Computed values

## Si(001)-2×1 with H termination, neutral N atom on Si's site, calculated in a cell of 2.36 square nanometers
RPBE//r2SCAN+rVV10 results
remark: r2SCAN+rVV10 missed its lab check; includes a rearrangement of the surface; the dopant has lost some of that site's bonds
segregation energy from the ninth atomic layer to the second atomic layer (negative if favourable): -0.80 eV